Crystal & Symmetry & Case & Theory & Result \\
\hline
Ti$_{2}$TaMoCo$_{8}$ & Pmm2, #25 & vanadium incorporated on the titanium sublattice (next to 12 Co, 2 Ta and 2 Ti), sublattice concentration 1/4 & GGA-PBEsol & substitution energy E$_{sub}$ 0.93 eV \\
Pd$_{5}$SnSe$_{2}$ & I4/mmm, #139 & - & MS-PBEl & near-Fermi-level density of states (DOS, window half-width ≈ 0.4 eV) 0.442 states/eV per atom \\
Zr$_{2}$CoNiPd$_{2}$Ge$_{3}$ & Amm2, #38 & - & r²SCAN & ρ 8.698 g/cm³; average nearest-neighbor distance ⟨d$_{NN}$⟩ 2.502 Å; cell length a 4.006 Å; unit-cell edge length b 10.49 Å; lattice parameter c 6.637 Å; mean Pd–neighbor distance (10 nearest neighbors) 2.729 Å \\
KGdPdO$_{3}$ & C2/m, #12 & neutral point defect Pd$_{i}$, 36-atom simulation cell & r²SCAN & cell spin magnetic moment 42 μB; maximum spin magnetic moment on a single atom 6.746 μB \\
TiCu2Al & Fm-3m & Fe substituting for Ti, 1 in 8 & PET-OMat-S (machine-learned potential) & substitution energy E$_{sub}$ 1.30 eV \\
SnGe$_{2}$Se$_{2}$Te & Cmc2$_{1}$, #36 & - & GGA-PBEsol & average electron effective mass 0.20 mₑ \\
Ga$_{2}$AlAs$_{2}$Sb & Pm, #6 & neutral point defect Sb$_{As}$ (site 3 of 4), 24-atom supercell, referenced to the pure elements & PET-OMat-S (machine-learned potential) & defect formation energy 0.49 eV \\
Al$_{5}$Si(10$\bar{1}$0) surface & P$\bar{6}$2m, #189 & film 8.4 angstroms in thickness & LDA & WF 4.30 eV \\
NaCdPS$_{4}$(100) surface & I$\bar{4}$, #82 & film 9.6 angstroms in thickness & HSE & E$_{vac}$ − E$_{VBM}$ 6.61 eV \\
MgSc$_{2}$Zr & P4/mmm, #123 & point defect Ti$_{Zr}$, sublattice concentration 1/8 & r2SCAN+SOC & near-Fermi-level density of states (DOS, window half-width ≈ 0.4 eV) 1.013 states/eV per atom \\
HgZn$_{5}$Se$_{3}$Te$_{3}$ & P3m1, #156 & neutral point defect Se$_{Zn}$ (site 3 of 5), 36-atom simulation cell & HSE & mean outward displacement of first-shell atoms from the defect site 0.195 Å; max. displacement of host atoms 0.284 Å \\
Nb3S4 & P63/m & - & BEEF-vdW & near-Fermi-level density of states (DOS, window half-width ≈ 0.4 eV) 0.458 states/eV per atom \\
delafossite PtCoO$_{2}$ & - & - & rev-vdW-DF2 & near-Fermi-level density of states (DOS, window half-width ≈ 0.4 eV) 0.286 states/eV per atom \\
NaLiScSbS$_{4}$ & P2/m, #10 & - & MACE-MPA-0+D3(BJ) (machine-learned potential) & V/N 19.5 Å^3/atom \\
NaAg$_{2}$Cl$_{3}$(100) surface & I4/mmm, #139 & film 5.8 angstroms in thickness & r2SCAN+D4 & E$_{vac}$ − E$_{VBM}$ 5.56 eV \\
ordered Sn$_{0.5}$Ge$_{0.5}$Se & Cm, #8 & neutral point defect V$_{Sn}$ (site 2 of 4), 48-atom simulation cell & HSE & computed HOMO-LUMO gap 0.000 eV \\